Computed values

- single Nb atom on S-deficient freestanding monolayer 1T-TiS2, with a closest pair of S atoms removed from the top and bottom surfaces, at the minimum-energy position: r2SCAN+rVV10 (remark: the spin state depends on the k-mesh) Hirshfeld magnetic moment of Nb 0.46 Bohr magnetons, total spin magnetic moment 3 Bohr magnetons